DFT results

We ran RPBE on the Ir vacancy on fcc Ir(110) (in a larger cell of 160 sites, ideal cut) (remark: not checked against measurements) and found that its formation energy (against the bulk) is 0.50 eV.
When adsorbed Rh(CH2CHCH2)(CH2CHCH) on Rh(111) is calculated with optB88-vdW//rev-vdW-DF2 (remark: the same calculation in rev-vdW-DF2 missed its lab check), the formation energy (against Rh(s), CH4(g) and H2(g)) is 4.92 eV.
When the F_O defect in amorphous InGaZnO4 (Fermi level at the conduction band edge, reference states ½F2 and ½O2, oxygen site with original nearest neighbors Ga (1.82 Å) and In (2.10, 2.11 Å)) is calculated with r²SCAN (remark: a learned potential made the glass; not checked against measurements; one site in one model), the formation energy (charge +1) is -1.38 eV.
We ran RPBE//rev-vdW-DF2 on adsorbed CH3C(O)CHC(CH2)O on Ru(0001) (remark: the same calculation in rev-vdW-DF2 missed its lab check) and found that its formation energy (against CH4(g), H2O(g) and H2(g)) is 6.33 eV.